Calculated properties

r²SCAN molecular dynamics gives the recoil ejection of NH from the surface of initially bare β-Si3N4(10-10), then modified (added HF: 0.8 per nm²) (9.198 eV center-of-mass recoil of NH along the outward normal, with its N atom 2.06 Å below the highest atom and 2 N-Si bonds to the substrate, cell area 1.32 nm², T = 0 K, one trajectory) a force on the NH group directed back towards the surface at 5.15 fs of 6.98 eV/Å, a force on the NH group directed back towards the surface at 11.48 fs of 5.96 eV/Å, a force on the NH group directed back towards the surface at 21.35 fs of 2.21 eV/Å, a force on the NH group directed back towards the surface at 34.05 fs of 0.79 eV/Å, a force on the NH group directed back towards the surface at 51.27 fs of 0.38 eV/Å and a force on the NH group directed back towards the surface at 71.26 fs of 0.04 eV/Å.